Compound & System & Functional & Remark & Result \\
\hline
gaseous SiI3N(CH3)2 & - & ωB97X-D3(BJ) & - & μ 2.27 D \\
gaseous MgCp(SiH3) & name: (cyclopentadienyl)(silyl)magnesium & ωB97M-V without VV10//ωB97X-D3(BJ) & - & dipole moment μ 2.13 D \\
gaseous SiH2IOH & - & ωB97X-D3(BJ) & - & μ 1.26 D \\
gaseous Ir(SiHCl2)(CO)4 & - & ωB97X-D3(BJ) & - & μ 3.22 D \\
gaseous ScCl3(NMe3) & name: trichloro(trimethylamine)scandium & ωB97M-V without VV10//ωB97X-D3(BJ) & - & dipole moment μ 6.22 D \\
gaseous HgI2 & from the crystal with space group P42/nmc, 8 formula units per primitive cell & rev-vdW-DF2 & - & μ 0.00 D; lowest harmonic vibrational frequency 49 cm-1 \\
gaseous In(C4H10NO)(tBu)2 (C4H10NO has SMILES CNCCC[O-]) & from the crystal with space group Pbcn, 8 formula units per primitive cell, hypothetical packing copied from the Ga analogue & rev-vdW-DF2 & - & μ 4.43 D; average In-O bond distance 2.082 Å; average In-C bond distance 2.226 Å; average In-N bond distance 2.409 Å \\
gaseous IrO(Me-amd)(CO)2 & Me-amd: N,N'-dimethylacetamidinate & ωB97X-D3(BJ) & - & μ 5.74 D \\
gaseous WOCl4(py) & name: tetrachlorooxo(pyridine)tungsten & ωB97M-V without VV10//ωB97X-D3(BJ) & - & dipole moment μ 6.45 D \\
gaseous MoCp2F2 & - & ωB97X-D3(BJ) & - & μ 5.43 D \\
gaseous Fe2(C9H20N3)2(hmds)2 (C9H20N3 has SMILES CCN(CC)C(=[N-])N(CC)CC) & from the crystal with space group P-1, Z = 2 per primitive cell & rev-vdW-DF2 & the crystal's bond lengths may be wrong, to judge by measurements & μ 0.01 D; average Fe-N bond distance 1.909 Å; mean bridged iron–iron distance 2.442 Å \\
gaseous Cu(CH3N(CH3)CH2C(CH3)O)(dmap) & dmap: 1-dimethylamino-2-propoxide & ωB97X-D3(BJ) & - & μ 3.30 D \\